{"formula": "cubic InAl3P4", "sg": "P-43m", "case": "indium-site chromium (Cr_In), chemically ordered alloy", "xc": "HSE06", "r_min(Cr–P), charge state q = -2 [angstrom]": 2.44, "off-center displacement of Cr (charge state -2) [angstrom]": 0.00}